DFT results

We ran PBEsol on an interstitial oxygen impurity at the (111) twin plane of NiSi (MnP prototype) (with 0.88 solute atoms per square nanometre) (remark: not checked against measurements) and found that its segregation energy from the same sort of site in bulk NiSi (negative if bound) (most stable site) is -1.68 eV.

We ran RPBE on rescaled rev-vdW-DF2 geometries on atomic H on the Al/Ir-terminated IrAl(110) surface (2.0 H atoms/nm², most stable site) (remark: the same calculation in rev-vdW-DF2 missed its lab check on pure metals) and found that its adsorption energy (H taken from gaseous ½ H2, negative if exothermic) is -0.50 eV.

We ran r2SCAN+rVV10//rev-vdW-DF2 on CH2CHCH dissociation into C2H2 and CH2 on the Si-terminated (011) surface of MnP-type RhSi (lattice axes b < a < c) (remark: not checked against measurements) and found that its reaction energy (each species adsorbed separately) is 0.65 eV.

We ran HISS on a Sb-on-N substitution in beta-Si3N4 (at the N site with 3 Si neighbors (average distance 1.74 Å), spin moment 1 μB in the -1 charge state and 0 μB in the -2 charge state, with the -2 charge state in a metastable structure) (remark: it has rearranged away from the named sites; one charge is never the lowest (negative U); such values missed their lab check) and found that its emission width at 0 K (hole capture at charge -2) is 0.80 eV.

We ran PBEsol on a single Ir adatom at an A step (with a square microfacet) of Cu(111) (remark: the same calculation in r2SCAN+rVV10 missed its lab check on metal adatoms; the adatom is metastable, as it's lower once it enters or rearranges the surface) and found that its adsorption energy at the step's foot, from the free atom (negative if bound) is -6.421 eV.

We ran HSE06 on r2SCAN geometries on a Ga atom (bonded to 5 O; 2.75 Å from the defect) at an O vacancy (charge +2; the missing O was bonded to 1 In and 2 Ga; nearest metals Ga at 2.1 Å, In at 2.3 Å, Ga at 2.8 Å, In at 3.4 Å and Ga at 3.4 Å) in a-In-Ga-O (cation ratio In:Ga = 3:1) (remark: such values missed their lab check; a learned potential made the glass; includes a lasting rearrangement of the glass) and found that its quadrupole coupling C_Q of ⁷¹Ga is 32.3 MHz.

When the bimolecular gas-phase abstraction step H + SiH2Cl2 → SiH2Cl + HCl is calculated with CCSD(T)//ωB97X-D3(BJ) (remark: the same calculation in ωB97M-V missed its lab check on activation energies; part of the path wasn't followed, so the barrier may be higher), the activation enthalpy at 298 K (from separated reactants, doublet path) is 53.8 kJ/mol.

We ran scalar-relativistic r2SCAN on an isolated pair of neutral Ne and In atoms (lowest electronic state found, spin-unrestricted) and found that its net number of unpaired spins (1.8 Å apart) is 1, its net number of unpaired spins (2 Å apart) is 1, its net number of unpaired spins (2.2 Å apart) is 1, its net number of unpaired spins (2.4 Å apart) is 1, its net number of unpaired spins (2.6 Å apart) is 1 and its net number of unpaired spins (2.8 Å apart) is 1.

When the ligand transfer F* + AlCl(CH3)2 → Cl* + AlF(CH3)2, which hands Cl to a top Zn atom (originally bonded to 4 F and 1 O) on (10-10) surface of fluorinated wurtzite-type ZnO, 11.9 F atoms/nm² (in-plane supercell area: 1.34 nm2) is calculated with HSE06-D3(BJ)//r2SCAN+rVV10 (remark: not checked against measurements; the surface is metastable, as it has a lower form), the adsorption energy before reaction (negative if bound) is -1.95 eV, the reaction energy (from the separated reactants to the separated products) is -0.84 eV, the reaction energy (from the separated reactants to the adsorbed products, before desorption) is -2.49 eV and the desorption energy of the gaseous product is 1.65 eV.

We ran r2SCAN ΔSCF on r2SCAN+rVV10 geometries on a surface Ru atom (bonded to H, 6 Al and 4 Ru; level with the adsorbate-free surface's top heavy atom) beside intact adsorbed HfCp(NMe2)3 on clean RuAl(110) surface (1.00 nm⁻² coverage) (remark: its lab check passed, but had no case like this; partly dissociated, with a bond stretched by over 18%; its calibration, in a metal, may not carry over; at best metastable, as a reacted form is lower) and found that its core-level Ru 3d5/2 binding energy (from the Fermi level, calibrated to one measured line) is 278.51 eV.

When the dissociation of adsorbed N2H4 into adsorbed NH2NH and H on the Hf/N-terminated HfN(100) surface is calculated with optB88-vdW//rev-vdW-DF2 (remark: not checked against measurements; the program warned about an electronic state), the reaction energy (each species adsorbed separately) is -0.89 eV.

We ran r2SCAN+rVV10 on monoclinic (P21/c) Hf0.5Zr0.5O2 with Nb on 6.25% of the cation sites and N on 3.12% of the anion sites (stress-free, one quasi-random Hf15Zr15Nb2O62N2 cell) (remark: not checked against measurements) and found that its energy relative to the polar Pca21 phase is -45.2 meV per formula unit.